trigonal intermetallic Pt3Ag2Cu [#164], uniaxial strain ∥ [11-20]: -1% / r2SCAN / N(E) within ~0.2 eV of EF: 0.390 states/eV per atom / strain energy per atom: 1.154 meV/atom / axial stress under uniaxial loading (tensile positive): -2.538 GPa
tetragonal PSZr [#129] / LDA (VWN) / N(E) within ~0.2 eV of EF: 0.329 states/eV per atom
α-Sn [Fd-3m], -3% uniaxial strain along [110], other dimensions held / r2SCAN / N(E) within ~0.2 eV of EF: 0.031 states/eV per atom / strain energy per atom: 8.429 meV/atom / axial stress under uniaxial loading (tensile positive): -2.572 GPa
cubic GePtSi [#216] / HSEsol / N(E) within ~0.2 eV of EF: 0.311 states/eV per atom / Fermi velocity averaged over the Fermi surface: 11.03 10⁵ m/s